When the reaction C2H5* → H* + C2H4(g) (β-hydride elimination; the group's β H atom goes to a surface N atom that is three or more bonds from its site) at two bonded surface atoms (In-C2H5 and N-H) on otherwise clean InN(10-10) surface (surface cell area 1.61 nm²) is calculated with HSE06-D3(BJ)//r2SCAN+rVV10 (remark: not checked against measurements), the energy barrier is 1.34 eV.
We ran DFT (PBEsol) on a random distribution of Ru on the Ni sublattice of NiAl (space group Pm-3m, No. 221) (concentration 6% on the nickel sublattice, 2.8 per 100 sites overall) and found that its ρ is 6.18 g/cm3 and its ΔV/V_0 vs. the defect-free crystal with equal site count (uncertainty ≥ 0.5 percentage points) is 1.3 %.
We ran ωB97X-D3(BJ) on the gas-phase oxidative addition RhCl(CO)2 + HBr → RhHBrCl(CO)2 and found that its Rh Hirshfeld charge (first reactant) is 0.27 e, its length of the bromine–hydrogen bond that reacts in the second reactant is 1.42 Å, its Mayer bond order of the second reactant's reacting bromine–hydrogen bond is 0.99 and its charge on the bromine centre in the second reactant by Hirshfeld partitioning is -0.10 e.
When a substitutional tantalum impurity at the zirconium site adjacent to an interstitial hydrogen atom in baddeleyite (ZrO2) (most stable configuration of each charge state) is calculated with HSE06 hybrid DFT (remark: not checked against measurements), the relaxation volume in charge state -1 with the Fermi level at the valence band maximum is -0.5 Å^3 and the V_rel (q = -1, E_F = CBM) is 0.0 Å^3.
When one triplet O2 molecule in glassy GeSe2 (static geometry at the minimum-energy site of one simulation cell, centre 3.42 Å from the closest atom of the guest-free glass, closest contact O···Se = 3.30 Å) is calculated with r2SCAN+rVV10 (remark: a learned potential made the glass; the search can miss sites where the gas takes an electron or reacts), the q_Bader(molecule) is -0.06 e, the molecular spin population as a fraction of that of the isolated molecule is 0.99, the bond distance within the molecule is 1.227 Å, the max. atomic displ. (host atoms) is 0.10 Å and the glass-network distortion energy ΔE_dist is 0.01 eV.
We ran HSE06 hybrid DFT on Zn on La's site in hexagonal La2O3 (space group P-3m1) (charge -2, spin 1/2, about Cs symmetry, nucleus: Zn with 3 O at 2.13 to 2.14 Å, part of the defect and with the most spin) (remark: this charge is never the stable one; the isotropic part lacks core polarization) and found that its smallest-magnitude principal value of the ⁶⁷Zn hyperfine tensor is 837 MHz, its zinc-67 hyperfine interaction along the principal axis of intermediate coupling strength is 837 MHz and its zinc-67 hyperfine interaction along the principal axis of strongest coupling is 864 MHz.
We ran r2SCAN+rVV10//rev-vdW-DF2 on the reaction MoF5* → MoF4* + F* on Mo(110) precovered with 10.7 H per nm² (1.12 nm² cell) (remark: the same calculation in rev-vdW-DF2 missed its lab check on clean surfaces' barriers; an adsorbed state may be short-lived) and found that its E_TS − E_IS, with the adsorbed reactant as initial state is 0.15 eV.
We ran HSE06 hybrid DFT on interstitial Co in Ge4Se3S (space group P-1) (an ordered alloy) (remark: a lower state may be missing; a charge may not be stable; this method missed its lab check) and found that its highest stable defect charge state is 2 e.
We ran one-shot HSE06 on r2SCAN+rVV10 orbitals and geometries on an isolated slab with 6 metal-atom layers built from bulk P21/c HfO2 in the (001) orientation (2×1 lateral cell (53 Å²), no adsorbates, 2 substitutional Lu at Hf sites and 1 V_O, dopants in the subsurface cation layer) (remark: not checked against measurements; includes a move of the O vacancy to the surface; the k-mesh can miss a band edge; 4f levels left out) and found that its IP (surface near the dopants) is 7.10 eV, its ionization energy at the surface far from the dopants is 8.17 eV, its E_EA at the dopant-side face is 2.48 eV, its electron affinity (EA) at the face farther from the dopants is 3.55 eV and its calculated band gap (counting any surface states) is 4.62 eV.
We ran rev-vdW-DF2 on SiF3 adsorbed on the Si-terminated Mo3Si(110) surface precovered with 14.8 Si atoms/nm² (1.35 nm² surface supercell) (remark: this method missed its lab check on clean surfaces; the surface itself rearranges; the layer has a lower arrangement that the search missed) and found that its formation energy relative to HF(g), SiH4(g) and H2(g) is -4.51 eV and its adsorption energy difference from the bare surface (positive if weaker) is 0.09 eV.
When the B primary knock-on atom (PKA) in BN (hexagonal BN structure, bonded to 3 N, 192-atom cell at 0 K, at r2SCAN+rVV10's lattice, kicked about 3° off [-1010], 3° from pointing at a bonded neighbour, on a line that passes 0.1 Å from the N atom 1.4 Å ahead) is calculated with r2SCAN molecular dynamics (remark: not checked against measurements; from the kinematics of one head-on collision with a free atom), the kinematic threshold energy E_th of incident Xe ions for any lasting lattice damage is 133 eV and the electron beam energy threshold for any lasting displacement damage is 159 keV.
We ran DD-PBE0 on HSE06 geometries on Al on Hf's site next to W on Hf's site in monoclinic HfO2 (space group P21/c) (charge -2, spin 3/2, about C1 symmetry, nucleus: W with 6 O at 2.02 to 2.23 Å, part of the defect and with the most spin) (remark: transition-metal guests' couplings missed their lab check; the orbital term is left out, and may be large; the isotropic part lacks core polarization) and found that its axial hyperfine parameter b for ¹⁸³W (with A∥ = a + 2b) is 1.80 MHz.
We ran r2SCAN on r2SCAN+rVV10 geometries on one He atom in borosilicate glass with four B to 15 Si (modelled as Si30B8O72) (at one cell's bottleneck, in a ring of 6 Si, 2 B and 8 O atoms, centred 2.07 Å from the nearest atom of the undisturbed glass, closest contact He to O 2.26 Å) (remark: not checked against measurements; the glass is a bond-switching model) and found that its energy barrier for permeation from the gas phase to the highest saddle point on the most favourable path through the glass is 0.31 eV and its E_a for diffusion (highest transition state on the easiest route through the glass vs. the most stable site) is 0.32 eV.
When a surface O atom (bonded to 2 Zn, and to Zn of the adsorbate; 0.2 Å above the adsorbate-free surface's top heavy atom) beside the adsorbed product of the step O-ZnMe* + H2O → O-Zn(OH)* + CH4 (earlier: ZnMe2 binds at O-H and loses Me as CH4) on hydroxyl-terminated wurtzite ZnO(0001) with bridging OH at a surface density of 5.6 nm⁻² (adsorbate coverage of 0.92 per nm²) is calculated with r2SCAN+rVV10 (remark: the slab has an unscreened polarization field; the product may have lower forms), the minimum O–Zn bond length is 2.03 Å, the longest O–Zn bond length is 2.05 Å and the substrate–adsorbate bond distance d(O–Zn) is 1.85 Å.
When an As dangling bond (backed by two Ga and one As) near the interface of Al2O3 on As-terminated GaAs(001) (1.2 Å into the GaAs from interface 1, the upper As-terminated (001) face of GaAs against Al2O3, total charge -1, reaction: As-H + H in a bond of the channel → bare As + H2) is calculated with HISS (remark: one path at one site in one model; the bonds that change differ from those named; not checked against measurements), the reaction energy (negative = exothermic) is 0.21 eV.
We ran rev-vdW-DF2//r2SCAN+rVV10 on the reaction NH2* + HCOOH → O2CH* + NH3 (surface group's replacement) on GaN(10-10), with one NH2 on each top Ga and one H on each top N (0.99 nm² cell) (remark: not checked against measurements) and found that its pre-reaction adsorption energy (negative = energetically favorable) is -0.42 eV, its overall reaction energy ΔE (isolated reactants → isolated products) is -0.51 eV, its reaction energy from separated reactants to separated products at the most favorable site found is -0.70 eV, its relative energy of the adsorbed product state before desorption (separated reactants = 0) is -0.89 eV and its volatile by-product desorption energy is 0.38 eV.